Calculated properties

Within DFT-HSE06, MgInBr3 (Pnma) is found to have a theoretical band-gap energy of 2.45 eV.